HfO₂ (Pca2₁), Ta incorporated on the Hf sublattice, μ_tot(q = +1) = 0 μB, μ_tot(q = 0) = 1 μB | DD-r2SCAN (remark: such values missed their lab check) | E_em for electron capture at q = +1 (vertical, if radiative): 0.90 eV | E_abs for electron photoemission to the conduction band from q = 0 (vertical): 2.83 eV | vertical emission energy for radiative hole capture at charge state 0: 4.05 eV | vertical optical ionization energy, hole to the valence band, initial charge state +1: 5.98 eV